First-principles data

DFT-LDA predicts that a C substitutional on B (6-fold site) in orthorhombic FeB4 (1 in 32) (remark: doubtful: it includes the strain energy of another functional's geometry) has a substitutional energy of 1.6 eV.

SG4 gives a Zn substitutional on Cu in GaInCuAgSe4 (No. 82) (1 in 4) a substitutional energy of 0.1 eV.

BEEF-vdW gives a Ba substitutional on Sr (9-fold site) in Zn2MgSr5 (No. 69) (1 in 20) (remark: doubtful: it includes the strain energy of another functional's geometry) a substitutional energy of 0.1 eV.

AM05 gives a Ge substitutional on In (next to 4 Sb) in ordered InP0.4As0.2Sb0.4 (No. 22) (1 in 15) (remark: doubtful: it includes the strain energy of another functional's geometry) a substitutional energy of 0.8 eV.

DFT (PBEsol) predicts that a Cr substitutional on Au in Au2Nb3 (No. 139) (1 in 10) has a substitutional energy of 1.6 eV.

DFT-LDA gives a Se substitutional on Te in ZnNiCu2Te4 (No. 121) (1 in 16) (remark: doubtful: it includes the strain energy of another functional's geometry) a substitutional energy of -0.3 eV.

rev-vdW-DF2 gives a Ga substitutional on Sn (site 2 of 2) in Sn2NbZrS8 (No. 6) (1 in 8) (remark: doubtful: it includes the strain energy of another functional's geometry) a substitutional energy of -0.6 eV.

vdW-DF-C09 predicts that an As substitutional on Sb in PtFeTi2Sb2 (No. 43) (1 in 8) (remark: doubtful: it includes the strain energy of another functional's geometry) has a substitutional energy of -0.2 eV.

DFT (r2SCAN) gives a Hf substitutional on Y in ordered YSc0.5Al0.5N2 (No. 12) (1 in 8) a substitutional energy of -0.7 eV.

DFT (PBEsol) predicts that a La substitutional on Sr in CaSrGe (No. 157) (1 in 9) has a substitutional energy of 0.2 eV.

PBEsol+D3(BJ) gives a Te substitutional on Sn in antiperovskite SnCa3O (1 in 7) (remark: doubtful: it includes the strain energy of another functional's geometry) a substitutional energy of 0.2 eV.

DFT (r2SCAN) gives a Ta substitutional on Bi in BiY2O2 (No. 139) (1 in 5) a substitutional energy of 4.6 eV.

DFT (PBEsol) gives a Pd substitutional on In in rock-salt InAs (1 in 16) (remark: doubtful) a substitutional energy of -0.4 eV.

mBEEF predicts that Sb substituting for Se in Ag2InGaSe2Te2 (C2) (1 in 8) (remark: doubtful: it includes the strain energy of another functional's geometry) has a substitutional energy of 1.4 eV.

SevenNet-l3i5 (machine-learned potential) gives As substituting for S (site 3 of 3) in La3CuSiS7 (P63) (1 in 28) a substitutional energy of 2.2 eV.

DFT (r2SCAN) predicts that a Ga substitutional on Al in AlTiN2 (No. 122) (1 in 8) has a substitutional energy of 2.0 eV.